ordered Sn0.5Si0.5O2 in Pmmm, at 10 GPa / DFT-PBE / mh* (harmonic average over directions) 1.617 m_e